DFT results

At the PBEsol, with HSE06's band energies level, trigonal Nb3SBr4Cl3 (P3m1, trigonal) (carriers: electrons) shows an electron mobility along the highest-mobility axis (full matrix elements) of 4 cm2/V·s, an in-plane (basal) mobility of electrons in a uniaxial crystal of 2 cm2/V·s, a μe ∥ c in a uniaxial crystal of 4 cm2/V·s, a weighted electron mobility μ(m*_DOS/me)^(3/2) of 33 cm2/V·s, a τm (electrons) of 5 fs and a thermopower magnitude at an electron density of 10¹⁸ cm⁻³ from the same model of 660 uV/K.